First-principles data

| compound | space group | experiment | method | bulk modulus B_0 [GPa] |
|---|---|---|---|---|
| ZrWSn2Se8 | #12 | - | PET-OMat-S (machine-learned potential) | 29 |
| tungsten(IV) sulfide (WS2) | #194 | bulk modulus = 61 GPa | PBE+D3(BJ) | 66 |